DFT results

DFT-r2SCAN run on HgPbS4Zn2 (I-42m, No. 121) finished: density = 5.663 g/cm^3, average nearest-neighbor distance = 2.447 Å, cell parameter a = 5.693 Å, cell length c = 12.06 Å, mean nearest-neighbour (NN) distance of mercury for a coordination number of 4 = 2.574 Å, mean nearest-neighbour (NN) distance of zinc for a coordination number of 4 = 2.366 Å
DFT (LDA) run on Ag2CuMg (Pmm2, No. 25) finished: volume per atom = 15 Å³ per atom